Computed values

| formula | symmetry | case | theory | lowest q = 0 optical phonon frequency ν_opt (minus sign if imaginary) [cm^-1] |
|---|---|---|---|---|
| indium monosulfide | C2/m | +2% (010) biaxial strain | LDA | 56.68 |
| ordered Si₀.₅Ge₀.₅ | R-3m | - | MS2 | 86.85 |
| Sc₃AlGaN₅ | Imm2 | +2.25% (010) biaxial strain | GGA-PBE | 90.24 |
| NaAuBr₃ | C2/m | - | GGA-PBE | 23.43 |
| L12 Fe₃Ga | Pm-3m | under uniaxial strain of -0.8% in the [001] direction | GGA-PBE | 183.9 |
| Cd2SSe | P3m1 | +0.75% biaxial strain in the (0001) plane | PBE+D4 | 30.65 |
| In₂Ga₂AlSb₅ | R3m | - | PET-OMat-S (machine-learned potential) | 26.12 |
| MgCuGaAl₃O₈ | R3m | - | MACE-MPA-0 (machine-learned potential) | 149.2 |